Calculations on Ga5N3O3 (space group Pmm2) with r2SCAN50 yield a calculated bandgap energy of 6.47 eV.
Calculations on B11 TiAg (space group P4/nmm) with HISS yield a calculated bandgap energy of 0.00 eV.
Calculations on rhombohedral In₇P₆Sb (space group R3m) (+1.5% shear strain between [1-100] and [11-20]) with HSE06 yield a calculated bandgap energy of 0.00 eV.
With SCAN0, we obtain for monoclinic Ag₂Ga₂Se₃Te (space group C2) a calculated bandgap energy of 2.10 eV.